Formula, Space group, Case, Method, Remark, Result
SiF₃I/Mo₃Si(110) (Si-terminated), -, -, rev-vdW-DF2, -, shortest I–Mo bond length between adsorbate and surface 3.01 Å; internal F-Si bond length of the adsorbate 1.58 Å; internal Si-I bond length of the adsorbate 2.46 Å
reaction WCp2* → W(cyclo[CCHCHCHCH])(Cp)* + H* on W(110), -, -, RPBE//rev-vdW-DF2, this method puts whole depositions too far uphill, energy of reaction with all species adsorbed separately -0.84 eV
gaseous ZrClBr3, -, name: tribromochlorozirconium, r2SCAN-D4//ωB97X-D3(BJ), -, vertical ionization energy 10.31 eV
clean molybdenum (110) surface, -, "MoCl5 adsorbed on a full inhibitor layer of 1,3-dimethylimidazol-2-ylidene (bound by IMe → C5H7N2* + ½ H2; 2.6 per nm²), 1.54 nm² cell", r2SCAN+rVV10, -, shortest distance from the molecule's Cl to the surface's Mo 2.51 Å; nearest-neighbor distance from the molecule's Mo to inhibitor C 2.18 Å; precursor Mo height relative to the top of the undisturbed layer (highest heavy atom) -0.3 Å; Bader charge of the adsorbate -1.60 e
HfO₂, Pca2₁, "sulfur–vacancy pair moving on the oxygen sublattice, path: the lowest for long-range travel along one line, charge +2", DFT-r2SCAN, a rival form or path lies close; it may have changed its form; not checked against measurements, Em at +2% biaxial (001) in-plane strain 1.184 eV
beta-Si₃N₄, P6₃/m, "germanium-for-nitrogen substitution, on the N site with 3 Si neighbours at a mean 1.74 Å, net spin 1 μB at charge -2 and 0 μB at charge -3", HISS, "it has rearranged away from the named sites; one charge is never the lowest (negative U); such barriers missed their lab check, and real ones can be far lower", "classical e⁻ capture barrier (CCD curve crossing, q_initial = -2) 0.12 eV; Marcus barrier for electron capture in charge state -2 0.12 eV; activation barrier for capture of a hole at charge -3, Marcus model 2.41 eV"
α-cristobalite SiO₂(101) surface with 4.9 single silanol groups per nm², -, "N atom (in C7H13N2Zr; bonded to 2 H and Zr; accepting an H bond from O) of the adsorbed product of the step O-Zr(C5H5)(NMe2)2* + NH3 → O-Zr(C5H5)(NH2)(NMe2)* + HNMe2 (earlier: ZrCp(NMe2)3 binds at O-H and loses NMe2 as HNMe2), coverage 0.61 per nm²", HSE06 ΔSCF on r2SCAN+rVV10 geometries, not checked against measurements; the product may have lower forms, shift in N 1s core ionisation energy relative to nitrogen attached to 3 H in NH₃ gas -2.14 eV
In₂O₃ (amorphous), -, "O atom (bonded to 4 In; to 3 In without the defect; 2.99 Å from the defect) at interstitial H (charge -1; as a hydroxyl; nearest metals In at 2.6 Å, In at 2.7 Å, In at 2.7 Å, In at 3.2 Å and In at 3.2 Å)", LAK on r2SCAN geometries, "such values missed their lab check; a learned potential made the glass; it may ionize in a larger cell; metals trap two of the electrons, and in HSE06 such forms are almost never as stable as charge +1; includes a lasting rearrangement of the glass", C_Q (e²qQ/h) of ¹⁷O -2.12 MHz
"Si:HfO₂ in the antipolar Pbca phase, 6.25 cation% Si", -, "clamped to the polar phase's (111) plane at -1% biaxial strain, in its own lowest orientation, one quasi-random Hf30Si2O64 cell", DFT-PBEsol, not checked against measurements, "pseudocubic lattice parameter, shortest axis 4.965 Å; length of the middle pseudocubic axis 5.014 Å; maximum pseudocubic lattice parameter 5.182 Å"
(2×1) Si(100) with one hydrogen atom chemisorbed on each atom of the surface dimers, -, "etch step (*Si)2(*SiH)SiH + HCl(g) → (*Si)2SiHCl + *SiH2 (HCl breaking the Si-Si dimer bond; biaxially strained by +2%), 1.23 nm² cell", rev-vdW-DF2//r2SCAN+rVV10, r2SCAN+rVV10 missed its lab check on barriers, intrinsic activation barrier (referenced to the adsorbed reactants) 1.19 eV; transition state energy ETS referenced to the free reactants 1.05 eV; activation energy of the reverse reaction 2.00 eV; overall energy barrier (largest rise from any state to a later one) 1.19 eV
SiO₂ on (11-20) 4H-SiC, -, Si atom (bonded to 3 C at 1.88 to 1.97 Å and 1 Si at 2.44 Å; 1.9 Å from the defect's centre; 2.4 Å into the 4H-SiC from the interface) at a C vacancy (charge -2; 3.8 Å into the 4H-SiC from the interface) in a stack, PBEsol ΔSCF on HSE06 geometries, atoms' shifts narrowly missed their lab check; one small model of the interface; the frozen core made Si's shifts 12% too large in test molecules, Si 2p BE shift vs. the same atom without the defect -1.74 eV; contribution of initial-state effects to the silicon 2p XPS shift compared with the same atom without the defect -1.40 eV; final-state component of the Si 2p CLS vs. the same atom in the defect-free cell -0.34 eV
16-formula-unit anatase TiO₂ cell containing 4 F_O and 1 titanium vacancy (V_Ti), -, "lowest arrangement found, stress-free, space group C2", r2SCAN+rVV10, not checked against measurements, average Ti bond length 1.937 Å; effective coordination number (ECoN) of Ti 5.9
"amorphous mixed oxide of indium, gallium and zinc in the atomic proportions 3:1:1", -, "In atom (with a share of the trapped electrons; neighbours O at 2.17, 2.19, 2.22 and 2.28 Å; nearest metal In at 2.80 Å; 1.95 Å from the defect) at an O vacancy (charge 0; the missing O was bonded to 3 In; nearest metals In at 1.7 Å, In at 2.0 Å, In at 2.6 Å, Zn at 3.3 Å and In at 3.6 Å)", DFT-r2SCAN, not checked against measurements; a learned potential made the glass; with the core hole its sign may differ, initial-state In 1s core-level binding energy shift relative to the In average in the defect-free film 0.30 eV; defect-induced initial-state shift in the In 1s binding energy of the same atom 0.21 eV
an extra Cu atom in amorphous SiOCN with 11% H, -, "charge +1, mean over cells", DFT-r2SCAN, the glass is a bond-switching model, Bader charge on the copper (Cu) atom before migration 0.63 e; total spin magnetic moment at the initial NEB endpoint 0 μ_B; Cu nearest-neighbor distance before migration 1.94 Å; distortion energy of the amorphous matrix in the initial state of migration 0.70 eV
isolated neutral As–Pd diatomic system, -, "lowest electronic state found, classical scattering by the repulsive part of the potential, by centre-of-mass energy", scalar-relativistic Hartree-Fock, not checked against measurements, cross section for momentum transfer at an energy of 100 eV 4.42 Å²; cross section for momentum transfer at an energy of 300 eV 2.89 Å²; cross section for momentum transfer at an energy of 1000 eV 1.58 Å²; cross section for momentum transfer at an energy of 3000 eV 0.833 Å²
Li/Zr co-doped rocksalt GaN with 2.08% Li and 4.17% Zr on the cation sites, -, "stress-free, one quasi-random Ga45Zr2LiN48 cell", HSE06 on r2SCAN+rVV10 geometries, this method missed its lab check, calculated electronic band gap (counting any defect levels) 1.8 eV
an isolated pair of neutral H and C atoms, -, "lowest electronic state found, classical scattering by the repulsive part of the potential, by centre-of-mass energy", scalar-relativistic r2SCAN, not checked against measurements, cross section for momentum transfer at an energy of 100 eV 0.373 Å²; cross section for momentum transfer at an energy of 300 eV 0.128 Å²; cross section for momentum transfer at an energy of 1000 eV 0.0279 Å²
Ga₂O₃ (amorphous), -, "Ga atom (bonded to 4 O at 1.80 to 1.93 Å), defect-free, quenched sample 2", DFT-r2SCAN, such values missed their lab check; a learned potential made the glass, C_Q (e²qQ/h) of ⁷¹Ga 19.6 MHz; asymmetry ηQ of the quadrupole coupling tensor 0.86
dissociative ionization of gaseous GeH₂(CF₃) by electron impact to give GeH₂ + CF₃⁺ + 2 e⁻, -, -, CCSD(T)//ωB97X-D3(BJ), not checked against measurements, thermochemical threshold at 0 K 11.13 eV
gas-phase reaction WF6 + H2O → WF5(OH) + HF, -, -, PBE0-D3(BJ), not checked against measurements; the barrier from the reactants' complex may be much higher, "apparent enthalpy barrier of the single step at 298 K, relative to infinitely separated reactants 68.0 kJ mol⁻¹; activation entropy ΔS‡ at 298 K and 1 bar, elementary step, referenced to the isolated reactants -142 J/(mol K)"
surface reaction Mo(NH₂)I₂(ads) → MoI₂(ads) + NH₂(ads) on Mo/N-terminated β-Mo₂N(001), -, -, rev-vdW-DF2, "the program warned about an electronic state; the barrier may be far too high, as the path may not begin at the reactant's lowest pose", "d(Mo–N) at the transition state for the bond being cleaved 3.16 Å; ν_imag of the transition state (magnitude, slab frozen) 135 cm^-1; net QTAIM charge on the adsorbate in the transition state -0.88 e; E_ZPE(TS) − E_ZPE(IS) -0.05 eV"
Zn atom inserted into amorphous LaAlO₃, -, "charge +1, mean over cells' lowest sites", DFT-r2SCAN, this method missed its lab check; a learned potential made the glass, nearest-neighbor distance of Zn 1.91 Å
BN, F-43m, "molybdenum-for-boron substitution, charge +1, 2 unpaired electrons, no free-carrier scattering, 1e20 defects/cm³", PBEsol (partly with r2SCAN force constants) + T-matrix and Boltzmann transport, "the same calculation in r2SCAN missed its lab check on dopants that give free carriers; the defect's scattering is probably a little low; leaves out scattering by the defect's spin or reorientation; from a small supercell, whose images affect the defect strongly", "lattice thermal conductivity (T = 300 K, boundary mean free path Λb = 20 nm) 57.8 W/(m K); lattice thermal conductivity (T = 300 K, boundary mean free path Λb = 100 nm) 142 W/(m K); lattice thermal conductivity (T = 300 K, boundary mean free path Λb = 1000 nm) 240 W/(m K)"
"amorphous mixed oxide of indium, gallium and zinc in the atomic proportions 10:1:1", -, "Ga atom (bonded to 4 O; 3.90 Å from the defect) at interstitial H (charge +1; as a hydroxyl; nearest metals In at 2.5 Å, In at 2.6 Å, Zn at 2.8 Å, In at 3.1 Å and Ga at 3.3 Å)", LAK on r2SCAN geometries, such values missed their lab check; a learned potential made the glass, C_Q (e²qQ/h) of ⁷¹Ga -19.1 MHz
gas-phase dissociation AlCl(OMe) → Al(OMe) + Cl, -, -, CCSD(T)//ωB97X-D3(BJ), not checked against measurements, bond dissociation energy at 0 K 2.93 eV
Rh, Fm-3m, "unsupported 3.04-nm-thick nanosheet with (100) faces, made, 16 atomic layers, 300 K, current along [011], by projection on atomic spheres", DFT-r2SCAN, -, layer-resolved ballistic conductance fraction (layer 1 from the top) 7.1 %; layer-resolved ballistic conductance fraction (layer 2 from the top) 6.6 %; layer-resolved ballistic conductance fraction (layer 3 from the top) 5.7 %; layer-resolved ballistic conductance fraction (layer 4 from the top) 6.3 %; layer-resolved ballistic conductance fraction (layer 5 from the top) 6.0 %; layer-resolved ballistic conductance fraction (layer 6 from the top) 5.9 %
"amorphous mixed oxide of indium, gallium and zinc in the atomic proportions 1:4:1", -, "O atom (of a hydroxyl; neighbours In at 2.16 Å (which has 6 O), In at 2.45 Å (6 O); H at 0.970 Å; 0.97 Å from the defect) at interstitial H (charge +1; as a hydroxyl; nearest metals In at 2.5 Å, In at 2.7 Å, Ga at 3.0 Å, In at 3.2 Å and In at 3.3 Å)", HSE06 ΔSCF on r2SCAN geometries, "a learned potential made the glass; without the cell's charged background, about 0.2 eV higher per unit of positive charge", oxygen 1s core-level binding energy minus its mean value in the film without defects 0.57 eV
gas-phase dissociative ionization e⁻ + Me2CO → CH3C(O)CH2 + H⁺ + 2 e⁻, -, parent molecule: acetone, B2GP-PLYP-D3(BJ)//ωB97X-D3(BJ), this method's mean absolute error is over its lab check's limit, thermochemical threshold at 0 K 17.62 eV
wurtzite-type GaN with scandium substituted on 50% of the cation sites, -, "(0001) film at +3% biaxial strain, one quasi-random Ga24Sc24N48 cell, uniform polarization reversal through the layered hexagonal structure", r2SCAN+rVV10, not checked against measurements, "polarisation switching barrier 60.4 meV per formula unit; reaction energy of polarization switching, E_final − E_initial, without dopant rearrangement 2.1 meV per formula unit"
oxygen vacancy close to the interface between amorphous Al₂O₃ and (-201) β-Ga₂O₃, -, "1.0 Å into the amorphous Al2O3 from interface 2, at a site bonded to 3 Al", DFT-r2SCAN, one site in one model; a lower structure may be missing; the same calculation in HSE06 missed its lab check, "disproportionation energy U_eff for 2 D^q → D^(q+1) + D^(q−1), q = +1 -0.82 eV"
amorphous InGaZnO₄ with an amorphous Al₂O₃ overlayer, -, "O atom (bonded to 1 H at 0.99 Å, 2 Zn at 2.03 to 2.06 Å and 1 In at 2.23 Å; bonded to the added H; 3.0 Å into the amorphous InGaZnO4 from the interface) at interstitial H (charge +1; 2.2 Å into the amorphous InGaZnO4 from the interface) in a stack", HSE06 ΔSCF, atoms' shifts narrowly missed their lab check; one small model of the interface; includes a wider rearrangement of the stack, O 1s BE shift vs. the same atom without the defect 1.50 eV
"hydroxylated monoclinic ZrO2(-111), with 4.5 bridging OH per nm²", -, "H2O adsorbed on a full inhibitor layer of butanethiol (bound by BuSH + OH* → C4H9S* + H2O; 3.0 per nm²), 1.33 nm² cell, gas at 10 Pa", transition-state theory on optB88-vdW//r2SCAN+rVV10, r2SCAN+rVV10 missed its lab check on layers' densities and losses, "log10 of the fractional coverage of physisorbed or chemisorbed intact molecules in equilibrium with the gas at 250 °C, not counting reactions -4.3"